DFT results

compound, space group, case, theory, remark, result
clean AlN(10-10) surface, -, "Cl atom (in Cl4Si2; bonded to Si, and to Al of the surface; one of 2 alike) of reacted Si2Cl6 (split into Cl4Si2 (on Al and N) and 2 × Cl (on Al)), coverage 1.08 per nm²", r2SCAN ΔSCF on r2SCAN+rVV10 geometries, not checked against measurements; other products may be lower, Cl 2p3/2 binding energy minus that of Cl bonded to Si in gaseous Si2Cl6 -0.93 eV; ΔBE_initial(Cl 2p3/2) vs. Cl bonded to Si in Si2Cl6(g) 0.48 eV; screening contribution to the Cl 2p3/2 binding energy shift with respect to Cl bound to Si in gaseous Si2Cl6 -1.41 eV
Au, Fm-3m, "cleavage on the (110) plane, cut between atomic planes 1.46 Å apart", RPBE on rescaled r2SCAN geometries, not checked against measurements, "Griffith work of fracture after relaxation in a 1×1 in-plane cell (both fracture surfaces together) 1.364 J/m2; unrelaxed work of separation (both surfaces combined) 1.457 J/m2; ideal cleavage strength (rigid separation, estimated at the opening where the r2SCAN stress peaks) 10.3 GPa"
OH⁻-induced splitting of In(OH)2(H2O)-PH2 (InP model cluster) at its In–P bond under aqueous conditions, -, "4 further explicit waters, etchant at 1 mol/L, hydrolysis", ωB97M-V/SMD//B3LYP-D4, this method missed its lab check; includes the metal's uptake of water; the metal may hold too few waters, electronic energy of the reactant complex relative to the isolated reactants -125.3 kJ mol⁻¹; electronic energy of the first transition state relative to the separated reactants (In-P breaks) -15.1 kJ/mol; electronic energy of the intermediate relative to the separated reactants (with the bond broken and no new group other than water on the metal) -19.8 kJ/mol; electronic energy of the second transition state (hydrogen transfer) with respect to the isolated reactants -6.3 kJ mol⁻¹; ΔE_elec of the product complex vs. separated reactants -73.2 kJ mol⁻¹
hydroxylated hexagonal La2O3(0001) (10.0 OH/nm²), -, "I atom (bonded to 2 La of the surface; accepting 2 H bonds from O) of reacted SiH2I2 (split into H2ISi (on O) and I (on La)), coverage 0.83 per nm²", r2SCAN ΔSCF on r2SCAN+rVV10 geometries, "not checked against measurements; one of several forms of this termination; the surface is metastable, as it has a lower form; other products may be lower", ΔBE_initial(I 3d5/2) vs. I bonded to Si in SiH2I2(g) -2.84 eV